Calculated properties

Crystal  Symmetry  System  Theory  Share of the lattice thermal conductivity that is tunnelling between modes at 300 K by the Boltzmann equation in HSE06, with one element's mass changed [%]  Share of the heat-carrying phonons' scattering that is by four-phonon collisions at 300 K by the Boltzmann equation in HSE06, with one element's mass changed [%]  Free path beyond which half of the heat is carried at 300 K by the Boltzmann equation in HSE06, with one element's mass changed [nm]  Lattice thermal conductivity along a at 300 K by the Boltzmann equation in HSE06, with one element's mass changed [W/(m K)]  Lattice thermal conductivity along b at 300 K by the Boltzmann equation in HSE06, with one element's mass changed [W/(m K)]  Lattice thermal conductivity along c at 300 K by the Boltzmann equation in HSE06, with one element's mass changed [W/(m K)]
tetragonal SnZn$_{2}$SiP$_{4}$  #82  temperature: 300, mass of: Si, mass: 72.6  Boltzmann equation in the hybrid HSE06, with Si's mass set to 72.6  0.26  8.5  481.4  33.02  33.02  31.68
beta-platinum dioxide  #58  temperature: 300, grain: 20, mass of: O, mass: 64.0  Boltzmann equation in the hybrid HSE06, with O's mass set to 64  0.54  5.0  46.4  21.80  21.96  34.87
orthorhombic strontium copper scandium sulfide SrCuScS$_{3}$  #63  temperature: 300, mass of: Sr, mass: 137.3  Boltzmann equation in the hybrid HSE06, with Sr's mass set to 137.3  7.08  10.7  13.3  3.85  2.01  1.82
Cd3SeS2  Imm2  temperature: 300, grain: 20, mass of: Cd, mass: 200.6  Boltzmann equation in the hybrid HSE06, with Cd's mass set to 200.6  0.77  30.9  244.7  9.90  9.28  9.64
rhombohedral magnesium zirconate  #148  temperature: 300, mass of: Zr, mass: 118.7  Boltzmann equation in the hybrid HSE06, with Zr's mass set to 118.7  4.95  4.5  60.0  8.00  8.00  7.93
hexagonal zinc selenide  #186  temperature: 300, mass of: Se, mass: 32.1  Boltzmann equation in the hybrid HSE06, with Se's mass set to 32.1  1.26  23.9  325.8  26.27  26.27  20.08
hexagonal actinium nitride  #186  temperature: 300, mass of: N, mass: 111.0  Boltzmann equation in the hybrid HSE06, with N's mass set to 111  0.58  4.2  30.7  9.77  9.77  11.79
monoclinic magnesium scandium telluride MgSc$_{2}$Te$_{4}$  #12  temperature: 300, mass of: Mg, mass: 72.6  Boltzmann equation in the hybrid HSE06, with Mg's mass set to 72.6  5.06  7.2  17.2  1.82  2.88  2.13
cubic Cd$_{4}$OS$_{3}$  #215  temperature: 300, grain: 20, mass of: S, mass: 79.0  Boltzmann equation in the hybrid HSE06, with S's mass set to 79  2.07  17.2  88.8  5.49  5.49  5.49
monoclinic Ti$_{3}$GeO$_{8}$  #10  temperature: 300, grain: 20, mass of: Ge, mass: 47.9  Boltzmann equation in the hybrid HSE06, with Ge's mass set to 47.9  19.88  19.9  5.7  3.78  8.16  4.46
chalcopyrite lithium gallium telluride  -  temperature: 300, mass of: Li, mass: 108.0  Boltzmann equation in the hybrid HSE06, with Li's mass set to 108  2.88  13.9  98.7  2.55  2.55  3.11
Li2MgGeS4  I-4  temperature: 300, mass of: Li, mass: 107.9  Boltzmann equation in the hybrid HSE06, with Li's mass set to 107.9  3.00  11.0  131.4  3.26  3.26  3.61
monoclinic calcium yttrium telluride CaY$_{2}$Te$_{4}$  #10  temperature: 300, mass of: Ca, mass: 127.6  Boltzmann equation in the hybrid HSE06, with Ca's mass set to 127.6  3.87  7.4  18.0  2.82  3.14  2.12
cubic lutetium magnesium telluride Lu$_{2}$MgTe$_{4}$  #227  temperature: 300, mass of: Mg, mass: 112.0  Boltzmann equation in the hybrid HSE06, with Mg's mass set to 112  4.66  10.7  127.7  2.81  2.81  2.81
tetragonal magnesium beryllium sulfide MgBeS$_{2}$  #122  temperature: 300, grain: 20, mass of: S, mass: 127.6  Boltzmann equation in the hybrid HSE06, with S's mass set to 127.6  0.75  7.6  94.7  23.53  23.53  19.33
trigonal strontium magnesium antimonide SrMg$_{2}$Sb$_{2}$  #164  temperature: 300, mass of: Mg, mass: 65.4  Boltzmann equation in the hybrid HSE06, with Mg's mass set to 65.4  1.60  7.5  22.3  4.14  4.14  3.48